Computed values

Compound & Symmetry & Case & Functional & Remark & Result \\
\hline
tetragonal Hf₀.₅Zr₀.₅O₂ (P42/nmc) whose cation sites are 6.25% Al and 6.25% Sc and whose O sites are 3.12% vacant for charge compensation & - & σ = 0, single SQS configuration, Hf₁₄Zr₁₄Al₂Sc₂O₆₂ & hybrid DFT (HSE06) & not checked against measurements; the tetragonal cell is distorted, and is tetragonal only on average & pseudocubic short-axis length 5.062 Å; intermediate pseudocubic lattice parameter 5.083 Å; max(apc, bpc, cpc) 5.161 Å \\
third transition state in the aqueous cleavage of the Si-N bond of Si(NH2)F2-NHSiH3 (a cluster model of silicon nitride) by acid hydrolysis with H3O⁺ & - & 3 further explicit waters, etchant at 1 mol/L, associative path; at this point: 2 H transfers & B3LYP-D4/C-PCM & - & length of the Si–N bond to the leaving group 1.788 Å; imaginary frequency magnitude 934 cm-1 \\
isolated neutral Sr–Te atom pair & - & pair energy minus the sum of the isolated-atom energies, lowest state found & scalar-relativistic ωB97M-V & not checked against measurements & interatomic potential at 0.3 Å 11504.7 eV; interatomic potential at 0.35 Å 7891.0 eV; interatomic potential at 0.4 Å 5440.4 eV; interatomic potential at 0.45 Å 3869.7 eV; interatomic potential at 0.5 Å 2855.9 eV; interatomic potential at 0.6 Å 1662.9 eV \\
C & Fd-3m & intrinsic stacking fault on (111), under 3% compressive strain along the plane's normal, counting the work against that constant stress, repeated every 46 Å & DFT (r2SCAN) & not checked against measurements; a shift away from the gap comes only from the repetition & calculated decrease in band gap -0.048 eV; ΔEv relative to the perfect crystal -0.023 eV; ΔEc relative to the perfect crystal (positive = higher in energy) 0.026 eV \\